Computed values

HSE06 hybrid DFT gives the (110) surface of TaNi2Ga (Fm-3m) (10.4 Å film) a calculated band gap of 0.0 eV.
DFT (PBEsol) predicts that Cu3AgGa4O8 (R-3m) has an average electron effective mass of 0.44 m_0.